DFT results

## 2H-AlN, oxygen–vacancy defect pair (O(N)–Va(N)), charge +1, spin 1/2, about Cs symmetry, nucleus: Al with 3 N at 1.88 to 1.92 Å, 2.92 Å from the atom with the most spin
DD-PBE0 on HSE06 geometries results
quadrupole coupling eQVzz/h of ²⁷Al: 9.10 MHz
net spin on the atom (in its Voronoi cell): 0.100 electrons

## α-Al2O3 (R-3c), hydrogen interstitial (H(i)), charge 0, spin 1/2, about S6 symmetry, nucleus: Al with 6 O at 1.85 to 1.98 Å, 2.77 Å from the atom with the most spin, mean of 6 alike
HSE06 results
remark: this charge is never the stable one
quadrupole coupling eQVzz/h of ²⁷Al: 1.76 MHz
field-gradient asymmetry η: 0.38
net spin on the atom (in its Voronoi cell): -0.001 electrons